We ran r2SCAN+rVV10 with HSE06 band edges on the Fd-3m ZrW2 (100)/Pnma PrScO3 (100) interface (remark: this method failed a lab check: a barrier's change between two metals on one substrate; 4f levels left out) and found that its Φ_Bn is 1.83 eV and its Φ_Bp is 4.24 eV. We ran HSE06 on Mo substituting for Co at the sevenfold-coordinated CoSi2(001)/Si(001) interface (sheet concentration of 1.69×10¹⁴ atoms/cm²) (remark: another sort of site lies lower; a lone dopant may differ; an idealized interface; the same calculation in r2SCAN failed its lab check) and found that its n-type Schottky barrier height is 0.57 eV and its Schottky barrier height to p-type material, φ_Bp is 0.58 eV. When 6H-SiC (0001) contacted by Hf5Ge3 is calculated with r2SCAN with HSE06 band edges (remark: this method failed its lab check), the Φ_Bn is 0.73 eV and the Φ_Bp is 2.18 eV. When I41/amd Sn(101) on Pnma TaVO5(010) is calculated with r2SCAN+rVV10 with HSE06 band edges (remark: this method failed a lab check: a barrier's change between two metals on one substrate), the Φ_Bn is 0.02 eV and the Φ_Bp is 3.48 eV.